Calculated properties

- Mg5Se4S (Immm), Mg vacancy, site 2a at 0 0 0, in the growth that favours it most: r2SCAN with HSE06 band edges (remark: further charges may be stable) energy of formation for net charge +4 with the electron chemical potential at the VBM 1.44 eV, energy of formation for net charge +2 with the electron chemical potential at the VBM 1.32 eV, energy of formation for net charge +1 with the electron chemical potential at the VBM 2.40 eV, energy of formation for net charge 0 with the electron chemical potential at the VBM 2.04 eV, energy of formation for net charge -1 with the electron chemical potential at the VBM 2.32 eV, energy of formation for net charge -2 with the electron chemical potential at the VBM 2.84 eV
- MnCo2 (Cmcm), (021) surface, ending in Mn over Co: r²SCAN on-site magnetic moment μ of the outermost Mn atoms 3.90 Bohr magnetons, on-site magnetic moment μ of the outermost Co atoms 2.14 Bohr magnetons
- orthorhombic InAsSe$_{3}$ (Cmc2$_{1}$), F$_{Se}$ center, site 4a at 0 0.42 0.32, in the growth that favours it most: r2SCAN+rVV10 with HSE06 band edges (remark: further charges may be stable) formation energy for E$_{F}$ in the middle of the band gap 0.57 eV
- cubic Cs$_{3}$SbS$_{3}$ (P2$_{1}$3), (210)-oriented surface, top layer Cs, then 2 S: r2SCAN+rVV10 electron work function 2.7 eV
- M-type TaLuO$_{4}$, F$_{O}$ center, site 8f at 0.16 0.29 0.66: r2SCAN with HSE06 band edges unpaired-spin count for q = +1 0.00, unpaired-spin count for q = 0 1, unpaired-spin count for q = -1 0.00
- tetragonal CaSrO$_{2}$ (I4$_{1}$/amd), Ca$_{Sr}$ center, in the growth that favours it most: r2SCAN with HSE06 band edges energy of formation for net charge 0 with the electron chemical potential at the VBM 0.00 eV
- tetragonal Sc$_{2}$Sr$_{3}$O$_{6}$ (I4/mmm), Vac$_{O}$ center, site 8g at 0 0.5 0.08, in the growth that favours it most: r2SCAN with HSE06 band edges (remark: further charges may be stable) formation energy for E$_{F}$ in the middle of the band gap -1.66 eV
- ZrS3 (Cmcm), (130) surface, ending in S over S (out of ZrS), Zr (out of ZrS), S and S, from the bulk band edges: r2SCAN+rVV10 VBM depth below vacuum 5.9 eV